DFT results

4H-SiC (P6<sub>3</sub>mc) by RPBE+D3 (remark: doubtful: it includes the strain energy of another functional's geometry) → formation energy -0.29 eV/atom [measured: formation enthalpy -66.6 kJ/mol, or -0.345 eV/atom (4H)]
LiNiVO<sub>4</sub> (Cmcm), Cd<sub>Li</sub> defect, 1/4 substitution by DFT (PBE) → lattice constant a 5.669 Å, lattice constant b 8.679 Å, lattice constant c 6.349 Å, mean distance from the doped site to its 4 nearest neighbours 2.228 Å, change in volume per atom 4.570 %
(001) rock-salt MgS surface (Fm-3m), film 7.8 angstroms in thickness by DFT (r2SCAN) → ionization potential 5.81 eV
InGaSeTe (P3m1), ultrathin sheet, thickness of 2 layers by PBE+D3(BJ) → cleavage energy 0.32 J/m2
ZnCd<sub>3</sub>S<sub>4</sub> (P-43m) by PET-OMat-S (machine-learned potential) → volume 24.5 Å³/atom
(111) cuprite Cu<sub>2</sub>O surface, film 9.7 angstroms in thickness by rigid-ion Morse (force field) → surface energy 0.72 J/m2
(0001) Fe<sub>2</sub>O<sub>3</sub> surface (R-3c), film 4.4 angstroms in thickness by r2SCAN+rVV10 (remark: doubtful) → work function 3.58 eV [measured: Fe2O3 (α, R-3c): work function 5.4 eV (single crystal, (0001) face, polished and annealed)]
(010) GeSi<sub>2</sub>C<sub>2</sub>Sn surface (Cm), film 3.4 angstroms in thickness by DFT (r2SCAN) → ionization potential 5.18 eV